According to DFT-LDA, a neutral H interstitial in W2S3Se [P3m1] (24-atom cell) (remark: doubtful) has a net spin moment of the cell of 0.000 μB and a largest spin moment on one atom of 0.000 μB. At the TASK level, a Be atom occupying an In lattice site in InGaZnO4 [R3m, rhombohedral] (substitution level 1/4) (remark: doubtful) shows a net spin moment of the cell of 0.888 μB and a largest spin moment on one atom of 0.125 μB. According to AM05, As substituting for Ti in tetragonal SrTiO3 [I4/mcm] (1 in 8) (remark: doubtful) has a net spin moment of the cell of 0.000 μB and a largest spin moment on one atom of 0.000 μB. At the r²SCAN level, Au substituting for Fe in FeRh2Se4 [P-1] (1 in 4) (remark: doubtful: the moment doesn't fit the electron count, so bands are partly filled on this k-mesh) shows a net spin moment of the cell of 3.57 μB and a largest spin moment on one atom of 3.319 μB. At the r²SCAN level, a neutral Ca interstitial in CaIn2TiO6 [R3] (40-atom cell) shows a net spin moment of the cell of 1.926 μB and a largest spin moment on one atom of 0.671 μB. According to r2SCAN+D4, a neutral Te-on-I antisite in BiTeO3I [P21/c] (24-atom cell) has a net spin moment of the cell of 1 μB and a largest spin moment on one atom of 0.469 μB. At the r²SCAN level, a Fe atom occupying an Al lattice site in D0c Pt3Al (substitution level 1/8) (remark: doubtful) shows a net spin moment of the cell of 4.925 μB. At the r2SCAN+D3(BJ)-ATM level, a Ca atom occupying a Bi lattice site (site 2 of 2) in SrBi2O4 [C2/m, monoclinic] (substitution level 1/8) shows a net spin moment of the cell of 1 μB and a largest spin moment on one atom of 0.314 μB. At the DFT-LDA level, an Ir atom occupying a Mg lattice site in wurtzite MgTe (doped with 2.78% iridium) shows a net spin moment of the cell of 3 μB and a largest spin moment on one atom of 1.710 μB. At the SOGGA11 level, a neutral F vacancy defect in BaAlBO3F2 [P63/m, hexagonal] (cell size N_atoms = 48) shows a net spin moment of the cell of 1 μB and a largest spin moment on one atom of 0.068 μB. According to HSE, a La atom occupying a Ca lattice site in SrCaPI [R3m, rhombohedral] (substitution level 1/7) (remark: doubtful) has a net spin moment of the cell of 0.250 μB and a largest spin moment on one atom of 0.033 μB. At the AM05 level, a Sb atom occupying a W lattice site in wolframite-type NiWO4 (doped with 25% antimony) (remark: not the ground state) shows a net spin moment of the cell of 7.026 μB and a largest spin moment on one atom of 1.466 μB.